Relaxed structures from a DFT study of Si on Hf's site next to a vacancy of O in HfSiO4 (I41/amd)

They can include metastable forms, forms that only their symmetry keeps from distorting, and reference structures, such as a clean host or a free molecule. Many lattices were held, and may come from another functional. Learned potentials proposed many of the starting structures, and made any amorphous part.

A supercell with the defect (29 Hf, 119 O and 31 Si atoms, charge -1, net moment 1 μB), relaxed in HSE06:
179
Lattice="9.8718 3.2906 8.9562 3.2906 -9.8718 -8.9562 -3.2906 9.8718 -8.9562" pbc="T T T"
O -0.03 0.322 -16.55
Si -0.001 1.648 -15.68
O 1.235 -1.697 -15.235
O 1.209 1.678 -14.569
Hf 3.281 1.639 -14.243
O 3.296 -0.435 -13.766
O 0 3.74 -13.089
Si 3.294 -1.653 -12.689
Hf 0.012 1.649 -12.704
O 2.063 -4.942 -12.296
O 2.08 1.638 -12.275
O 4.518 1.648 -12.276
O 2.083 -1.666 -11.602
O 4.504 -1.658 -11.601
Si 3.261 -4.976 -11.206
Si 3.298 1.634 -11.205
Hf -0.007 4.94 -11.194
O 0.007 0.43 -10.783
O 6.579 0.435 -10.796
O 0.007 2.863 -10.782
O 6.602 2.875 -10.782
O 3.133 -6.235 -10.141
O 3.293 -3.789 -10.106
O 3.295 0.419 -10.117
O 3.297 2.852 -10.118
Si 2.877 -7.962 -9.978
Hf 3.289 -1.67 -9.705
Si 0.005 1.647 -9.707
Si 6.583 1.647 -9.711
Hf 3.289 4.927 -9.694
O 1.217 -1.651 -9.288
O 5.363 -1.658 -9.293
O -1.206 4.934 -9.293
O 1.223 4.937 -9.289
O 5.42 4.931 -9.31
O 5.345 -4.968 -8.631
O 1.218 1.646 -8.62
O 7.776 1.614 -8.613
O 5.362 1.651 -8.639
O -1.209 8.226 -8.618
Hf 3.278 -4.973 -8.165
Si 6.576 -1.662 -8.209
Hf 3.298 1.634 -8.213
Si 0.005 4.943 -8.21
Si 6.634 4.955 -8.225
O 3.285 -2.865 -7.804
O 3.289 -0.44 -7.802
O 3.302 3.722 -7.805
O 3.305 6.142 -7.807
O 3.241 -6.939 -7.687
O 6.65 3.728 -7.169
O 6.58 -2.876 -7.132
O 6.565 -0.447 -7.13
O 0.007 3.725 -7.132
O 0.012 6.151 -7.127
O 6.616 6.159 -7.146
Hf 6.576 -4.982 -6.726
Si 3.286 -1.655 -6.719
Hf 0.008 1.648 -6.72
Hf 6.6 1.634 -6.73
Si 3.306 4.934 -6.716
Hf -0.015 8.262 -6.727
O 2.064 -4.882 -6.28
O 4.505 -4.903 -6.287
O 2.086 1.645 -6.298
O 4.514 1.642 -6.327
O 8.639 1.581 -6.278
O 2.079 8.221 -6.313
O 4.505 8.216 -6.305
O 4.528 4.941 -5.651
O 4.5 -1.66 -5.639
O 2.072 -1.648 -5.637
O 8.658 -1.638 -5.64
O 2.089 4.933 -5.635
O 8.662 4.963 -5.599
Si 3.288 -4.918 -5.212
Hf 6.572 -1.655 -5.231
Si 3.314 1.646 -5.224
Si 9.874 1.637 -5.233
Hf 0.001 4.944 -5.238
Hf 6.611 4.937 -5.222
Si 3.287 8.214 -5.228
O 6.582 -6.157 -4.817
O 6.586 -3.727 -4.808
O -0.002 0.438 -4.799
O 6.569 0.422 -4.814
O 0.002 2.861 -4.823
O 6.583 2.857 -4.829
O 0.023 6.999 -4.801
O 6.579 7.015 -4.82
O 3.324 0.423 -4.159
O 3.344 2.874 -4.168
O 3.289 -3.71 -4.125
O 9.874 -3.727 -4.146
O 9.875 0.432 -4.13
O 9.877 2.853 -4.148
O 3.284 7.002 -4.144
O 3.289 9.429 -4.147
Si 6.566 -4.944 -3.74
Hf 3.279 -1.632 -3.726
Hf 9.861 -1.629 -3.745
Si 6.587 1.644 -3.743
Si 0.103 1.657 -3.734
Hf 3.297 4.918 -3.729
Si 6.577 8.224 -3.73
O 5.364 -1.654 -3.32
O 7.792 -1.653 -3.324
O 1.202 -1.62 -3.319
O 1.205 4.878 -3.302
O 5.37 4.941 -3.321
O 7.796 4.938 -3.312
O 7.786 -4.946 -2.656
O 7.803 1.647 -2.665
O 1.32 1.694 -2.701
O 5.383 1.65 -2.654
O 5.36 8.212 -2.656
O 7.794 8.215 -2.655
O 5.369 -4.942 -2.644
Hf 9.817 -4.935 -2.283
Si 6.578 -1.653 -2.241
Hf 3.319 1.643 -2.196
Hf 9.868 1.65 -2.243
Si 6.581 4.943 -2.236
Hf 3.291 8.218 -2.238
O 3.287 -2.857 -1.822
O 9.869 -2.861 -1.837
O 3.289 -0.432 -1.827
O 9.869 -0.435 -1.829
O 3.297 3.72 -1.827
O 3.278 6.142 -1.825
O 6.589 -2.872 -1.164
O 6.586 -0.44 -1.16
O 6.582 3.729 -1.156
O 6.578 6.155 -1.154
O 6.588 10.277 -1.2
Si 3.287 -1.641 -0.743
Si 9.866 -1.646 -0.748
Hf 6.566 1.647 -0.746
Si 3.279 4.926 -0.742
Hf 6.58 8.25 -0.74
O 11.135 -4.84 -0.401
O 4.546 1.641 -0.312
O 8.663 1.649 -0.338
O 4.495 8.221 -0.34
O 8.653 -1.653 0.332
O 4.511 -1.649 0.326
O 11.075 -1.641 0.341
O 4.495 4.941 0.335
O 8.663 4.94 0.333
Si 3.129 1.645 0.611
Hf 6.575 -1.641 0.745
Si 9.871 1.648 0.747
Hf 6.579 4.941 0.737
Hf 6.576 11.601 0.717
O 6.577 9.448 1.136
O 6.603 0.427 1.159
O 6.601 2.867 1.157
O 6.579 7.016 1.161
O 3.282 0.444 1.817
O 9.864 0.435 1.829
O 3.288 2.845 1.814
O 9.877 2.863 1.83
Hf 9.869 -1.636 2.241
Si 6.582 1.649 2.23
Si 6.578 8.248 2.225
O 5.371 4.929 2.648
O 7.803 4.943 2.643
O 5.38 1.649 3.321
O 7.797 1.649 3.315
O 7.792 8.234 3.311
Hf 9.869 1.646 3.746
Si 6.59 4.938 3.717
O 9.861 -0.43 4.148
O 6.605 3.735 4.816
Hf 6.581 1.632 5.21
O 8.653 1.641 5.618
O 8.732 4.994 6.339
Si 9.853 1.668 6.731
O 9.786 2.846 7.823
